Simulation summary

According to r2SCAN, NiY₂Si (space group Amm2) (same cell size and shape as Y₂IrSi) (remark: without LO-TO splitting) has a highest optical phonon frequency at Γ of 299 1/cm.